DFT results

* MoOI3 adsorbed on Si-terminated Mo5Si3(110): r2SCAN+rVV10//rev-vdW-DF2 (remark: the same calculation in rev-vdW-DF2 missed its lab check on binding energies) ΔG_ads (harmonic approximation, 200 °C, 10 Pa) -2.65 eV, ΔG_ads (harmonic approximation, 300 °C, 10 Pa) -2.32 eV, ΔG_ads (harmonic approximation, 400 °C, 10 Pa) -2.00 eV
* Al(N(CH3)2)F2 adsorbed at the Al/Ru-terminated (110) face of RuAl: optB88-vdW//rev-vdW-DF2 (remark: the same calculation in rev-vdW-DF2 missed its lab check on binding energies) ΔG_ads (harmonic approximation, 200 °C, 10 Pa) -0.94 eV, ΔG_ads (harmonic approximation, 300 °C, 10 Pa) -0.66 eV, ΔG_ads (harmonic approximation, 400 °C, 10 Pa) -0.37 eV
* AlCl3 on the Al/Cu-terminated (101) facet of the θ phase of CuAl2: r2SCAN+rVV10//rev-vdW-DF2 (remark: the same calculation in rev-vdW-DF2 missed its lab check on binding energies) ΔG_ads (harmonic approximation, 200 °C, 10 Pa) -0.56 eV, ΔG_ads (harmonic approximation, 300 °C, 10 Pa) -0.33 eV, ΔG_ads (harmonic approximation, 400 °C, 10 Pa) -0.09 eV
* cyclo[C(CO)CHCHCHCH] adsorbed on Rh(100): r2SCAN+rVV10//rev-vdW-DF2 (remark: the same calculation in rev-vdW-DF2 missed its lab check on binding energies) ΔG_ads (harmonic approximation, 200 °C, 10 Pa) -3.03 eV, ΔG_ads (harmonic approximation, 300 °C, 10 Pa) -2.74 eV, ΔG_ads (harmonic approximation, 400 °C, 10 Pa) -2.45 eV
* EtCpH adsorbed on Al-terminated NiAl(100), EtCpH: 1-ethylcyclopentadiene: RPBE//rev-vdW-DF2 (remark: the same calculation in rev-vdW-DF2 missed its lab check on binding energies) ΔG_ads (harmonic approximation, 200 °C, 10 Pa) 0.15 eV, ΔG_ads (harmonic approximation, 300 °C, 10 Pa) 0.46 eV, ΔG_ads (harmonic approximation, 400 °C, 10 Pa) 0.77 eV
* Zn(C2H5)F adsorbed on the Pt (111) facet: optB88-vdW//rev-vdW-DF2 (remark: the same calculation in rev-vdW-DF2 missed its lab check on binding energies) ΔG_ads (harmonic approximation, 200 °C, 10 Pa) -0.03 eV, ΔG_ads (harmonic approximation, 300 °C, 10 Pa) 0.21 eV, ΔG_ads (harmonic approximation, 400 °C, 10 Pa) 0.45 eV
* adsorbed AlH2(CH3) on Al-terminated Ni2Al3(10-11): optB88-vdW//rev-vdW-DF2 (remark: the same calculation in rev-vdW-DF2 missed its lab check on binding energies) ΔG_ads (harmonic approximation, 200 °C, 10 Pa) -1.00 eV, ΔG_ads (harmonic approximation, 300 °C, 10 Pa) -0.74 eV, ΔG_ads (harmonic approximation, 400 °C, 10 Pa) -0.49 eV
* Al(C2H5)2(acac) adsorbed on Al/Cu-terminated η2-CuAl(001) (axes b < c < a), acac: acetylacetonate: r2SCAN+rVV10//rev-vdW-DF2 (remark: the same calculation in rev-vdW-DF2 missed its lab check on binding energies) ΔG_ads (harmonic approximation, 200 °C, 10 Pa) -0.82 eV, ΔG_ads (harmonic approximation, 300 °C, 10 Pa) -0.48 eV, ΔG_ads (harmonic approximation, 400 °C, 10 Pa) -0.14 eV
* SiI3CH3 on a C54 TiSi2(131) surface terminated by both Si and Ti atoms (indexed with a < b < c): optB88-vdW//rev-vdW-DF2 (remark: the same calculation in rev-vdW-DF2 missed its lab check on binding energies; an adsorbate has partly split; some starts fell apart, so it may be short-lived) ΔG_ads (harmonic approximation, 200 °C, 10 Pa) -1.44 eV, ΔG_ads (harmonic approximation, 300 °C, 10 Pa) -1.18 eV, ΔG_ads (harmonic approximation, 400 °C, 10 Pa) -0.93 eV
* SiF2 adsorbed on the Ir (100) facet: RPBE//rev-vdW-DF2 (remark: the same calculation in rev-vdW-DF2 missed its lab check on binding energies) ΔG_ads (harmonic approximation, 200 °C, 10 Pa) -1.56 eV, ΔG_ads (harmonic approximation, 300 °C, 10 Pa) -1.30 eV, ΔG_ads (harmonic approximation, 400 °C, 10 Pa) -1.05 eV
* Ru(Me-amd)2(CO)2 adsorbed on Ru(0001), Me-amd: N,N'-dimethylacetamidinate: rev-vdW-DF2 (remark: this method missed its lab check on binding energies) ΔG_ads (harmonic approximation, 200 °C, 10 Pa) -2.72 eV, ΔG_ads (harmonic approximation, 300 °C, 10 Pa) -2.29 eV, ΔG_ads (harmonic approximation, 400 °C, 10 Pa) -1.87 eV
* adsorbed CH2CNCCH on Co/Si-terminated CoSi2(110): r2SCAN+rVV10//rev-vdW-DF2 (remark: the same calculation in rev-vdW-DF2 missed its lab check on binding energies) ΔG_ads (harmonic approximation, 200 °C, 10 Pa) -3.01 eV, ΔG_ads (harmonic approximation, 300 °C, 10 Pa) -2.67 eV, ΔG_ads (harmonic approximation, 400 °C, 10 Pa) -2.34 eV
* AlBr3 on aluminum-terminated D0₂₃-structured ZrAl3(110): RPBE//rev-vdW-DF2 (remark: the same calculation in rev-vdW-DF2 missed its lab check on binding energies) ΔG_ads (harmonic approximation, 200 °C, 10 Pa) -0.16 eV, ΔG_ads (harmonic approximation, 300 °C, 10 Pa) 0.10 eV, ΔG_ads (harmonic approximation, 400 °C, 10 Pa) 0.35 eV